Q: What does HSE06 give for LiSrBO3 (space group P21/c)?
A: The ΔH_f is -2.74 eV/atom.

Q: What does optB88-vdW give for orthorhombic Ba5(BO3)3F (space group #62)?
A: The ΔH_f is -3.16 eV/atom.

Q: What does LDA give for PbCrO4 (space group P21/c)?
A: The ΔH_f is -1.90 eV/atom.
As measured, it has a formation enthalpy of -930.9 kJ/mol, or -1.608 eV/atom (298.15 K).

Task: estimate the revPBE+D3 result for CoPt3 (space group Pm-3m).
Answer: ΔH_f -0.05 eV/atom